Compound & System & Theory & Remark & Result \\
\hline
amorphous InGaZnO$_4$ generated with a cooling rate of 270 K/ps & O atom (neighbours Ga at 1.86 Å (which has 4 O), Zn at 2.01 Å (4 O), Zn at 2.06 Å (4 O), In at 2.43 Å (4 O); 5.17 Å from the defect) at an O vacancy holding one H (charge 0; as H on metal; the missing O was bonded to 2 In and 2 Zn; nearest metals Zn at 1.7 Å, Zn at 1.8 Å, Ga at 2.7 Å, In at 2.7 Å and Ga at 3.3 Å) & r2SCAN meta-GGA & not checked against measurements; a learned potential made the glass; it may ionize in a larger cell; this form is never the stable one in HSE06 & A$_{iso}$(¹⁷O) -95.0 MHz; ¹⁷O HFC tensor principal value of least magnitude -84.0 MHz; principal value of A(¹⁷O) with the second-largest magnitude -84.0 MHz; largest-magnitude ¹⁷O A-tensor principal component -116 MHz \\
reaction Si$_2$H$_6$* → SiH$_3$SiH$_2$* + H* on Ru/Si-terminated CsCl-type RuSi(110) with 6.2 CO per nm² preadsorbed & 0.97 nm² of surface per periodic cell & optB88-vdW//rev-vdW-DF2 & the same calculation in rev-vdW-DF2 missed its lab check on clean surfaces' barriers; an adsorbate has partly split; an adsorbed state may be short-lived; it may split as it lands; the saddle has no imaginary mode on a rigid slab; the top lies below the separated reactants or products & forward barrier E$_a$,fwd, referenced to the adsorbed reactant -0.03 eV \\